Computed values

According to GGA-PBEsol, the (100) LaRhGa surface (P4/nmm) (d_slab = 10.7 Å) has a calculated VBM–CBM gap of 0.00 eV. At the DFT-LDA level, Ba₃SrAu₄Sn₂ (C2) shows an electronic density of states near the Fermi level (within about 0.4 eV) of 0.413 states/eV per atom. At the optPBE-vdW level, CaNiGa₂ (Cmcm) (remark: doubtful: it includes the strain energy of another functional's geometry) shows a ΔE_f of -0.51 eV per atom. According to DFT-LDA, CaPtH₄ (Immm) has a calculated VBM–CBM gap of 0.79 eV. According to HSE06 hybrid DFT, CaMgZn₂Se₄ (Amm2) has a mass per unit volume of 3.774 g cm⁻³, a ⟨d_NN⟩ of 2.525 Å, an a-axis length of 4.213 Å, a lattice parameter b of 10.01 Å, a lattice constant c of 10.66 Å and a Mg–neighbour distance averaged over the 4 closest atoms of 2.609 Å. At the GGA-PBEsol level, V_In[0] (site 1 of 3) in Sc₂RhIn₈ (P4/mmm) (simulation box of 33 atoms) shows a mean radial shift ⟨Δr⟩ of the defect's first neighbours (negative if inward) of -0.047 Å and a maximum atomic displacement in the host lattice of 0.146 Å. According to PET-OMat-S (machine-learned potential), CsVAsPS7 (P1) has an arithmetic mean of the Voigt and Reuss shear moduli of 6.57 GPa, a VRH-averaged elastic modulus E of 16.35 GPa, a highest Γ-point phonon frequency of the simulation cell of 558.6 cm⁻¹, an energy of mixing ΔE_mix (reference states: CsVP₂S₇ and CsVAs₂S₇, both in space group C2) of -2.097 meV per atom, a Poisson's ratio (Hill) of 0.245 and an aggregate compressional wave velocity V_P of 2.669 km/s. At the BEEF-vdW level, the (110) surface of Ti3Ru (Fm-3m) (8.8 Å film) (remark: doubtful) shows an E_vac − E_F of 4.29 eV. At the r2SCAN meta-GGA level, the (100) surface of Ti4VGe3 (I4/mcm) (9.9 Å film) shows an E_vac − E_F of 4.08 eV. At the rVV10 level, V_Se[0] (site 1 of 9) in HfPt₄Se₉Te (P3m1) (simulation box of 45 atoms) shows an electronic density of states near the Fermi level (within about 0.4 eV) of 0.291 states/eV per atom. At the r2SCAN meta-GGA level, the (101) Ti₄RhCo surface (P4/mmm) (d_slab = 11.4 Å) shows a ⟨d_NN⟩ of 2.549 Å, a film thickness t from the outermost nuclear positions of 10.48 Å and a shortest interatomic contact of 2.385 Å. According to HSE06 hybrid DFT, the (010) Pb₃CdSSe₃ surface (Cm) (d_slab = 8.4 Å) has a calculated VBM–CBM gap of 2.13 eV.